DFT results

formula; system; theory; remark; core-level W 4f7/2 binding energy (from the Fermi level, calibrated to one measured line) [eV]; core-level W 4f7/2 binding-energy shift (relative to the substrate's own line) [eV]
bare (110)-oriented tungsten surface; "surface W atom (bonded to 10 W, and to C of the adsorbate; level with the adsorbate-free surface's top heavy atom) beside intact adsorbed Ru(EtCp)2, adsorbed at an areal density of 0.88/nm²"; PBEsol ΔSCF on r²SCAN+rVV10 geometries; "its lab check passed, but had no case like this; partly dissociated, with a bond stretched by over 18%"; 31.19; -0.20